First-principles data

With GGA-PBEsol, we obtain for a Pt_P center in chalcopyrite-type CuPN₂ (1 of 8 replaced) a net spin magnetisation per cell of 1.016 μB and a highest spin magnetic moment among all atomic sites of 0.234 μB.
With v2-sregTM, we obtain for a nanosheet of SnMoS₃Se in C2/m, No. 12 (1L) a DOS within ~0.2 eV of EF of 0.363 states/eV per atom.
With SCAN+rVV10, we obtain for ReCoSi in P-62m a theoretical energy gap of 0.00 eV.
Calculations on the (010) surface of Y₂LuScO₆ in P2₁/c, No. 14 (t_film = 10.9 Å) with HSE06 yield a theoretical energy gap of 4.66 eV.
With MACE-MPA-0+D3(BJ) (machine-learned potential), we obtain for a nanosheet of In₂S₂Se in R3̄m, No. 166 (N = 2 layers) (remark: doubtful: the cells may differ in a second way, such as a distortion that only some of them made, so their differences needn't come from the stated change) a cleavage energy Ecl of 0.40 J/m^2.
With r²SCAN, we obtain for B substituting for Cu in stannite Cu2ZnGeS4 in I-42m (1 in 8) a substitution energy of 3.24 eV.
With vdW-DF-cx, we obtain for La₅CoAu₂ in Pbam, No. 55 (remark: doubtful: it includes the strain energy of another functional's geometry) an E_form of -0.41 eV atom⁻¹.
Calculations on a neutral V_La center in LaGa₃ in P6₃/mmc, No. 194 (24-atom supercell, Ga-rich conditions) with HSE06 (remark: doubtful: it includes the strain energy of another functional's geometry) yield a ΔEf of 1.63 eV.